Calculated properties

Compound & System & Functional & Remark & Interaction energy (1.2 Å apart) [eV] & Interaction energy (1.3 Å apart) [eV] & Interaction energy (1.4 Å apart) [eV] \\
\hline
isolated system of one neutral hydrogen atom and one neutral tin atom & ΔE = E$_{pair}$ − ΣE_atom, lowest electronic state identified & scalar-relativistic r2SCAN & not checked against measurements & 1.728 & -0.151 & -1.341 \\